Simulation summary

With DFT-r2SCAN, we obtain for Sr substituting for Ca in Ca2LaIn9 [P4/mmm] (1 in 4) a lattice constant a of 4.744 angstrom, a length of lattice vector c of 14.13 angstrom, a doped-site bond distance d_avg, averaged over the 12 nearest neighbours of 3.367 angstrom and a volume change per atom of 1.532 %.